Computed values

[HSE06] ZrGe7O16 (space group Immm, orthorhombic): theoretical bandgap energy = 3.82 eV
[r²SCAN] Ag3CdO4 (space group P-43n, cubic): theoretical bandgap energy = 0.00 eV
[HSE06] LiBiO2(OH)2 (space group C2/m, monoclinic): theoretical bandgap energy = 2.79 eV
[HSE06] Ga(NH2)F2 (space group Pnma, orthorhombic): theoretical bandgap energy = 6.59 eV